PBEsol run on AgPd2Ti2 [P4/mbm, no. 127], (100) surface plane, film 3.7 angstroms in thickness finished: WF = 4.22 eV
r2SCAN run on Ga2IrZr [Cmcm, no. 63], (110) surface plane, film 7.7 angstroms in thickness finished: WF = 3.45 eV
LDA run on SnSi4C [Imm2, no. 44], (100) surface plane, film 7.1 angstroms in thickness finished: WF = 5.03 eV
BEEF-vdW run on SnCuAg2Se4 [I-42m, no. 121], (100) surface plane, film 5.7 angstroms in thickness finished: WF = 5.29 eV
r2SCAN run on TiZr2N [P63/mmc, no. 194], (10-10) surface plane, film 11.0 angstroms in thickness finished: WF = 3.42 eV
PBEsol run on Pd2Sc3 [P4/mmm, no. 123], (101) surface plane, film 12.8 angstroms in thickness finished: WF = 3.85 eV
r2SCAN+D3(BJ) run on ReMo2S5Te [Cm, no. 8], two-dimensional crystal, layer count 2 (remark: doubtful) finished: WF = 4.72 eV
HSE06 run on AuPd2RhMg4 [R-3m, no. 166], (11-20) surface plane, film 11.1 angstroms in thickness finished: WF = 4.13 eV
LDA run on CoIrTiSi [F-43m, no. 216], (110) surface plane, film 10.4 angstroms in thickness (remark: not the ground state) finished: WF = 4.70 eV
HSE06 run on La2AsTe [R-3m], (11-20) surface, 11.0 Å film finished: WF = 2.69 eV
PBEsol run on TaMgGe, thin film exposing the (001) face, thickness: approx. 14 Å, indexing: ordered cell finished: WF = 3.99 eV
optB86b-vdW run on NbNi4Al5 [P4/mmm], (101) surface, 8.4 Å film finished: WF = 4.54 eV
optB88-vdW run on Pd2Cu2Sn [C2/m], (010) surface, 8.0 Å film finished: WF = 4.78 eV
PBEsol run on Hf2YN3 [P-3m1, no. 164], (11-20) surface plane, film 6.5 angstroms in thickness finished: WF = 3.13 eV
HSE06 run on AgCa2, thin film exposing the (10-10) face, ca. 7 Å thick, outermost calcium exchanged for magnesium finished: WF = 3.11 eV
BEEF-vdW run on Al7Ga2W2, thin film exposing the (010) face, ~12 Å thick, indexed on the ordered crystal's axes, outermost Ga replaced by In finished: WF = 4.48 eV
r2SCAN+rVV10 run on Pd3Te2 [R32], (0001) surface, 10.6 Å film finished: WF = 5.13 eV
PBEsol run on In2IrLa [Cmcm, no. 63], (001) surface plane, film 16.3 angstroms in thickness finished: WF = 3.89 eV
r2SCAN+SOC run on MoWNb [C2/m, no. 12], (100) surface plane, film 7.8 angstroms in thickness finished: WF = 3.99 eV
WC run on SnAgY [P63mc, no. 186], (10-10) surface plane, film 8.1 angstroms in thickness finished: WF = 4.24 eV
BEEF-vdW run on NiRuMo2, thin film exposing the (100) face, t_film ≈ 8 Å, surface ∥ parent {110}_tet finished: WF = 4.62 eV
r2SCAN+SOC run on WTaS2Se2 [Cm, no. 8], two-dimensional crystal, layer count 2 (remark: doubtful) finished: WF = 5.88 eV
r2SCAN+rVV10 run on Au5Ba [P6/mmm, no. 191], (10-10) surface plane, film 12.0 angstroms in thickness finished: WF = 4.75 eV
HSE06 run on MgPt2Al [I4/mmm], (100) surface, 8.2 Å film finished: WF = 4.48 eV
PBEsol run on VZr2N2 [C2/m, no. 12], (100) surface plane, film 9.0 angstroms in thickness finished: WF = 3.42 eV
r2SCAN run on RhPdAs [P4/nmm], (100) surface, 9.6 Å film finished: WF = 4.76 eV
r2SCAN+rVV10 run on Al4Cu2Fe [I4/mmm, no. 139], (101) surface plane, film 7.6 angstroms in thickness finished: WF = 4.64 eV
HSE06 run on Rh4InSe8 [F-43m], (001) surface, 5.3 Å film finished: WF = 5.34 eV
r2SCAN run on AlPt4Sc2Si [Amm2, no. 38], (010) surface plane, film 5.3 angstroms in thickness finished: WF = 4.11 eV
HSE06 run on Ni3Co [Imm2, no. 44], (100) surface plane, film 3.7 angstroms in thickness (remark: doubtful: the run may have ended in a false, metastable or unconverged electronic or spin state) finished: WF = 4.21 eV
PBEsol run on RhCuSrSb2 [P4/nmm, no. 129], (100) surface plane, film 4.5 angstroms in thickness finished: WF = 3.48 eV
mBEEF run on AlPt2Ti, thin film exposing the (110) face, ca. 8 Å thick, outermost aluminum exchanged for tin finished: WF = 4.53 eV